Simulation summary

crystal & space group & system & theory & remark & result \\
\hline
VZn$_{3}$Ga$_{3}$ & R$\bar{3}$m & - & DFT (LDA) & - & density of states within about 0.4 eV of the Fermi level 0.300 states/eV per atom \\
ZrCo4Pd & F-43m & neutral C interstitial, 24-atom cell & DFT-PBEsol & - & density of states within about 0.4 eV of the Fermi level 1.239 states/eV per atom; spin polarisation near the Fermi level -55.66 %; net spin moment of the cell 18.64 μB; largest spin moment on one atom 1.553 μB \\
TaMo$_{3}$Se$_{4}$Te$_{4}$ & P1 & - & r2SCAN+SOC & - & density of states within about 0.4 eV of the Fermi level 0.322 states/eV per atom \\
UV2O6 & P-31m & - & rVV10+U & doubtful & density of states within about 0.4 eV of the Fermi level 0.470 states/eV per atom; spin polarisation near the Fermi level 95.05 % \\
Nb$_{4}$SnC$_{2}$P & P$\bar{6}$m2 & point defect Bi$_{Sn}$, 1 out of 4 & r2SCAN+SOC & - & density of states within about 0.4 eV of the Fermi level 0.423 states/eV per atom \\
Rh$_{8}$Pd & I4/mmm & neutral point defect Pd$_{Rh}$ (next to 2 Pd and 10 Rh), 27-atom simulation cell & DFT-PBEsol & - & density of states within about 0.4 eV of the Fermi level 1.486 states/eV per atom \\
ZrSn$_{3}$Se$_{8}$ & P$\bar{1}$ & point defect Cr$_{Sn}$ (site 1 of 2), 1 out of 6 & rVV10 & doubtful: the moment doesn't fit the electron count, so bands are partly filled on this k-mesh & density of states within about 0.4 eV of the Fermi level 0.507 states/eV per atom; spin polarisation near the Fermi level 12.80 %; net spin moment of the cell 2.667 μB; largest spin moment on one atom 2.684 μB \\
Co$_{2}$PtNi & P4/mmm & neutral point defect N$_{i}$, 32-atom simulation cell & DFT-PBEsol & - & density of states within about 0.4 eV of the Fermi level 1.158 states/eV per atom; spin polarisation near the Fermi level -53.82 %; net spin moment of the cell 35.29 μB; largest spin moment on one atom 1.813 μB \\